First-principles data

C substituting for Si at the (101) twin boundary in MnP-type NiSi, 0.99 solute atoms per nm²
functional: DFT (PBEsol)
remark: not checked against measurements; a lower structure may exist
segregation energy relative to the equivalent site in bulk NiSi (negative if bound), most stable site: -0.29 eV